O_i point defect near the interface of a-HfO2 on a-InGa3Zn2O8, 1.1 Å into the amorphous InGa3Zn2O8 from interface 1, bonded to 1 Hf + 1 O at charge +2, bonded to 1 Ga + 1 Hf + 1 In at charge -2 | DFT-HSE06 (remark: one site in one model; this method missed its lab check; includes rebonding) | vertical transition level relative to the a-InGa3Zn2O8 valence band maximum, q = +2 → +1: 3.66 eV | E_rel (q: +2 → +1, after the vertical transition): 2.31 eV | configuration coordinate displacement ΔQ for the +2/+1 transition: 19.7 amu^½ Å